At the transition-state theory on r²SCAN+rVV10 level, MoO2Cl2 adsorbed on a full inhibitor layer of aniline (bound by aniline → C6H6N* + H*; 1.4 per nm²), less one molecule per cell, on dried amorphous SiO2, with strained, exposed Si and 1.4 free OH per nm² (1.45 nm² cell, gas at 10 Pa) (remark: not checked against measurements; one patch of a glass that a learned potential made; the slab has a lower form; with estimated vibrations) shows a log10 of the equilibrium fractional coverage of the molecular (non-dissociated) precursor state at 400 °C, ignoring its reactions of -7.8.
At the transition-state theory on r²SCAN+rVV10 level, pentakis(dimethylamido)tantalum adsorbed on a full inhibitor layer of acetic acid (bound by AcOH → C2H3O2* + ½ H2; 7.6 per nm²), less one molecule per cell, on bare ruthenium(0001) (1.57 nm² periodic slab, gas held at 10 Pa) (remark: not checked against measurements; with estimated vibrations) shows a log10 of the equilibrium fractional coverage of the molecular (non-dissociated) precursor state at 250 °C, ignoring its reactions of -10.7.
According to transition-state theory on r²SCAN+rVV10, Mo(CO)6 adsorbed on a full inhibitor layer of pyridine (bound by pyridine → C5H4N* + ½ H2; 4.7 per nm²) on bare tungsten(110) (1.48 nm² periodic slab, gas held at 10 Pa) (remark: not checked against measurements; with estimated vibrations) has a log10 of the equilibrium fractional coverage of the molecular (non-dissociated) precursor state at 250 °C, ignoring its reactions of -9.1.
According to transition-state theory on r²SCAN+rVV10, bis(cyclopentadienyl)dimethylhafnium adsorbed on amorphous Si3N4 with surface densities of 4.3 NH2 and 4.3 NH per nm² (1.16 nm² periodic slab, gas held at 10 Pa) (remark: not checked against measurements; one patch of a glass that a learned potential made; the slab has a lower form) has a log10 of the equilibrium fractional coverage of the molecular (non-dissociated) precursor state at 250 °C, ignoring its reactions of -6.3.